Computed values

rev-vdW-DF2 gives Pt(CO)/Pt(111) a total net Bader charge summed over the adsorbate atoms of 0.08 e, a ΔWF on adsorption, 1.29 nm² per adsorbate of -0.11 eV and a highest harmonic vibrational frequency of the adsorbate of 2024 cm⁻¹.
DFT-HSE06 gives Hf-site In (InHf) in ferroelectric orthorhombic HfO$_{2}$ (charge -2, spin 1/2, about C1 symmetry, nucleus: O with 2 Hf at 1.97 to 2.06 Å and 1 In at 2.29 Å, 2.29 Å from the atom with the most spin) (remark: this charge is never the stable one; the electron may be partly the host's own) a spin-up minus spin-down p occupation in the atom's PAW sphere of 0.026 electrons.
HSE06 ΔSCF on r²SCAN+rVV10 geometries predicts that a C atom (bonded to 2 H, O and C) of intact adsorbed EtOH on fluorine-passivated anatase TiO$_{2}$(101), 5.2 terminal + 5.2 bridging F per nm² (coverage 0.86 per nm²) (remark: its lab check passed, but had no case like this) has a C 1s core-level binding energy (CLBE, from the surface's pre-adsorption vacuum level, aligned to one measured peak) of 292.99 eV.
rev-vdW-DF2 on r²SCAN+rVV10 geometries gives one Zr atom on a free-standing octahedral (1T) PtS$_{2}$ monolayer missing one S atom from its upper face (remark: not checked against measurements; a trap on the path costs more to leave; from below, a trap on the path costs more to leave; assumes that the spin changes freely) an out-of-plane diffusion barrier across the sheet from the top side, from the landing site of 2.61 eV and a through-layer migration barrier for an atom landing on the lower face, relative to its landing site of 0.24 eV.
ωB97X-D3(BJ) gives the gas-phase abstraction pathway from Sn(CH$_{3}$)$_{4}$ + O to Sn(CH$_{2}$)(CH$_{3}$)$_{3}$ + OH a net atomic charge of Sn in the first product by Hirshfeld partitioning of 0.51 e, a r(O–H) for the bond formed in the second product of 0.98 Å, a BO_Mayer(O–H) of the new bond in product 2 of 0.99 and a Hirshfeld atomic charge of O in the second reaction product of -0.17 e.
RPBE ΔSCF on r²SCAN+rVV10 geometries gives a C atom (in CO; bonded to O, and to Al of the surface) of the adsorbed product of the step Co(C5H5)(CO)* → Co(C5H5)* + CO* (earlier: CoCp(CO)2 dissociates at its bond to CO) on bare Al(111) (coverage 0.91 per nm²) (remark: its lab check passed, but had no case like this; the product may have lower forms) a binding energy of the C 1s photoemission line (zero at the Fermi level, calibrated using one measured line) of 285.55 eV.
DD-PBE0 on HSE06 geometries predicts that a pair made of Zn-site Mg and Zn-site Cu (MgZn–CuZn) in zincite (ZnO) (charge 0, spin 1/2, about C1 symmetry, nucleus: Cu with 4 O at 1.89 to 2.04 Å, part of the defect and with the most spin) has a net spin within the atom's Voronoi cell of 0.797 electrons.
DFT-r2SCAN predicts that a pair made of Zr-site Si and Zr-site Ca (SiZr–CaZr) in m-ZrO$_{2}$ (charge -2) (remark: such values missed their lab check) has an initial-state O 1s core-level binding energy shift relative to the pristine crystal for an atom 3.0 Å from the defect center (higher value of 2 inequivalent site types at that distance) of -0.08 eV, an initial-state O 1s core-level binding energy shift relative to the pristine crystal for an atom 3.1 Å from the defect center of -0.75 eV, an initial-state O 1s core-level binding energy shift relative to the pristine crystal for an atom 3.5 Å from the defect center of -0.65 eV, an O 1s binding energy shift from the defect-free crystal in the initial-state approximation, for one atom 3.8 Å from the defect centre (lower value of 2 site types at this distance) of -1.09 eV, an initial-state O 1s core-level binding energy shift relative to the pristine crystal for an atom 3.8 Å from the defect center (higher value of 2 inequivalent site types at that distance) of -0.16 eV and an O 1s binding energy shift from the defect-free crystal in the initial-state approximation, for one atom 3.9 Å from the defect centre (lower value of 2 site types at this distance) of -0.68 eV.